Computed values

r²SCAN+rVV10 run on W3ZrS6Te2 [Imm2], -1% strain applied along the [001] axis finished: calculated energy gap = 0.00 eV